| Formula | Case | Functional | Remark | Pressure coefficient of the energy separation from the VBM up to the (+1/0) level [meV/GPa] | Pressure coefficient of the depth of the (+1/0) charge transition level below the conduction band edge [meV/GPa] |
|---|---|---|---|---|---|
| rhombohedral LAO | strontium-for-lanthanum substitution, lowest-energy configuration for each charge state | DD-r2SCAN | rough, as the host's stress is far from linear; not checked against measurements | -6 | -2 |